## cubic NbFeIrAl in F-43m, (110) slab, 4.3 Å film
DFT-r2SCAN results
mean nearest-neighbour (NN) spacing: 2.543 Å
film thickness (nucleus to nucleus): 2.287 Å
minimum nearest-neighbour distance: 2.525 Å

## orthorhombic CaAu2Zn5 in Immm, (010) slab, 11.1 Å film
DFT-r2SCAN results
mean nearest-neighbour (NN) spacing: 2.641 Å
film thickness (nucleus to nucleus): 10.08 Å
minimum nearest-neighbour distance: 2.526 Å

## hexagonal ZrZn3 in P6_3/mmc, (0001) slab, 4.3 Å film
DFT-r2SCAN results
mean nearest-neighbour (NN) spacing: 2.641 Å
film thickness (nucleus to nucleus): 2.654 Å
minimum nearest-neighbour distance: 2.609 Å

## trigonal Ag2TeI6 in P-31m, ultrathin sheet, 1 layer
HSE06+D3 results
mean nearest-neighbour (NN) spacing: 2.968 Å
geometric thickness (center to center of the outermost atoms): 3.454 Å
a: 7.443 Å

## monoclinic NaO4I in C2/c, (001) slab, 8.8 Å film
DFT-r2SCAN results
mean nearest-neighbour (NN) spacing: 1.887 Å
film thickness (nucleus to nucleus): 7.916 Å
minimum nearest-neighbour distance: 1.770 Å

## tetragonal V4CrIr5 in P4/mmm, (101) slab, 10.7 Å film
DFT-r2SCAN results
mean nearest-neighbour (NN) spacing: 2.505 Å
film thickness (nucleus to nucleus): 9.922 Å
minimum nearest-neighbour distance: 2.393 Å

## monoclinic Pb6S5 in C2/m, (110) slab, 11.8 Å film
DFT-PBEsol results
mean nearest-neighbour (NN) spacing: 2.729 Å
film thickness (nucleus to nucleus): 10.46 Å
minimum nearest-neighbour distance: 2.640 Å

## orthorhombic CaPtGa2 in Cmcm, (010) slab, 15.1 Å film
DFT-r2SCAN results
mean nearest-neighbour (NN) spacing: 2.679 Å
film thickness (nucleus to nucleus): 13.75 Å
minimum nearest-neighbour distance: 2.577 Å

## full-Heusler TiNi2Sn, (110) slab, 8.5 Å film
DFT-r2SCAN results
mean nearest-neighbour (NN) spacing: 2.507 Å
film thickness (nucleus to nucleus): 6.994 Å
minimum nearest-neighbour distance: 2.471 Å

## orthorhombic PbVO3Cl in Pnma, (001) slab, 7.1 Å film
DFT-r2SCAN results
mean nearest-neighbour (NN) spacing: 2.030 Å
film thickness (nucleus to nucleus): 6.901 Å
minimum nearest-neighbour distance: 1.590 Å

## Co4Pd in P-3m1, (10-11) surface, 8.8 Å film
DFT-PBEsol results
mean nearest-neighbour (NN) spacing: 2.403 Å
film thickness (nucleus to nucleus): 7.955 Å
minimum nearest-neighbour distance: 2.307 Å

## CrCo2 in Cmcm, (001) surface, 7.8 Å film
DFT-PBEsol results
remark: doubtful
mean nearest-neighbour (NN) spacing: 2.353 Å
film thickness (nucleus to nucleus): 5.875 Å
minimum nearest-neighbour distance: 2.330 Å

## tetragonal AgTaO3, (100) slab, 8.3 Å film
DFT-HSE06 results
mean nearest-neighbour (NN) spacing: 2.014 Å
film thickness (nucleus to nucleus): 7.630 Å
minimum nearest-neighbour distance: 1.823 Å

## tetragonal YZrN2 in P4/mmm, (110) slab, 7.0 Å film
DFT-r2SCAN results
mean nearest-neighbour (NN) spacing: 2.291 Å
film thickness (nucleus to nucleus): 4.830 Å
minimum nearest-neighbour distance: 2.153 Å

## tetragonal OsO2Cl2 in I4/mmm, ultrathin sheet, 2 layers
r2SCAN+D3(BJ) results
mean nearest-neighbour (NN) spacing: 2.035 Å
geometric thickness (center to center of the outermost atoms): 11.69 Å
mean layer spacing: 7.061 Å

## Mo2GaC MAX phase, (10-10) slab, 10.5 Å film
DFT-r2SCAN results
mean nearest-neighbour (NN) spacing: 2.225 Å
film thickness (nucleus to nucleus): 9.251 Å
minimum nearest-neighbour distance: 2.026 Å

## hexagonal Y4InSnC2 in P-6m2, (11-20) slab, 7.1 Å film
DFT-r2SCAN results
mean nearest-neighbour (NN) spacing: 2.465 Å
film thickness (nucleus to nucleus): 5.399 Å
minimum nearest-neighbour distance: 2.269 Å

## tetragonal Ag2AuVS4 in I-42m, (100) slab, 13.8 Å film
DFT-PBEsol results
mean nearest-neighbour (NN) spacing: 2.265 Å
film thickness (nucleus to nucleus): 14.08 Å
minimum nearest-neighbour distance: 2.104 Å

## Sr2NF, (001) film, about 13 Å thick, with Br for the outermost F
DFT-PBEsol results
mean nearest-neighbour (NN) spacing: 2.570 Å
geometric thickness (center to center of the outermost atoms): 13.06 Å
nearest-neighbour distance from a substitution site to the rest of the slab: 3.067 Å

## monoclinic ZrVTe4 in P2/m, ultrathin sheet, 2 layers
r2SCAN+D3(BJ) results
mean nearest-neighbour (NN) spacing: 2.785 Å
geometric thickness (center to center of the outermost atoms): 10.32 Å
mean layer spacing: 6.708 Å

## orthorhombic NbW4Mo in Cmm2, (010) slab, 13.4 Å film
DFT-r2SCAN results
mean nearest-neighbour (NN) spacing: 2.709 Å
film thickness (nucleus to nucleus): 11.41 Å
minimum nearest-neighbour distance: 2.662 Å

## trigonal In3Cu2Co2Sb3 in P3m1, (11-20) slab, 8.3 Å film
DFT-PBEsol results
mean nearest-neighbour (NN) spacing: 2.528 Å
film thickness (nucleus to nucleus): 6.876 Å
minimum nearest-neighbour distance: 2.433 Å

## monoclinic RuZnO4 in P2/c, (001) slab, 5.0 Å film
DFT-r2SCAN results
mean nearest-neighbour (NN) spacing: 1.792 Å
film thickness (nucleus to nucleus): 4.239 Å
minimum nearest-neighbour distance: 1.748 Å

## triclinic ZrSe2Br2 in P-1, ultrathin sheet, 2 layers
HSE06+D3 results
mean nearest-neighbour (NN) spacing: 2.558 Å
geometric thickness (center to center of the outermost atoms): 11.08 Å
mean layer spacing: 6.830 Å

## tetragonal Ti2Pd2Ag in P4/mbm, (100) slab, 11.1 Å film
DFT-r2SCAN results
mean nearest-neighbour (NN) spacing: 2.644 Å
film thickness (nucleus to nucleus): 9.466 Å
minimum nearest-neighbour distance: 2.541 Å

## C40 TaGe2, (11-20) slab, 4.1 Å film
DFT-r2SCAN results
mean nearest-neighbour (NN) spacing: 2.644 Å
film thickness (nucleus to nucleus): 2.748 Å
minimum nearest-neighbour distance: 2.572 Å

## orthorhombic SrMg4Ga2 in Cmmm, (100) slab, 11.3 Å film
DFT-r2SCAN results
mean nearest-neighbour (NN) spacing: 2.801 Å
film thickness (nucleus to nucleus): 9.324 Å
minimum nearest-neighbour distance: 2.487 Å

## orthorhombic TaNbGe in Pnma, (001) slab, 4.2 Å film
DFT-r2SCAN results
mean nearest-neighbour (NN) spacing: 2.663 Å
film thickness (nucleus to nucleus): 2.688 Å
minimum nearest-neighbour distance: 2.655 Å

## hexagonal Sc3FeIn3Ge2 in P-62m, (10-10) slab, 6.1 Å film
DFT-PBEsol results
mean nearest-neighbour (NN) spacing: 2.725 Å
film thickness (nucleus to nucleus): 4.505 Å
minimum nearest-neighbour distance: 2.686 Å

## tetragonal PuOBr in P4/nmm, (100) slab, 10.1 Å film
DFT-PBEsol results
mean nearest-neighbour (NN) spacing: 2.494 Å
film thickness (nucleus to nucleus): 7.770 Å
minimum nearest-neighbour distance: 2.142 Å

## orthorhombic HfSi2C3 in Imm2, (100) slab, 8.0 Å film
DFT-HSE06 results
mean nearest-neighbour (NN) spacing: 1.894 Å
film thickness (nucleus to nucleus): 6.828 Å
minimum nearest-neighbour distance: 1.803 Å

## monoclinic RuSeTe in P2_1/c, (010) slab, 12.3 Å film
DFT-HSE06 results
mean nearest-neighbour (NN) spacing: 2.500 Å
film thickness (nucleus to nucleus): 10.92 Å
minimum nearest-neighbour distance: 2.372 Å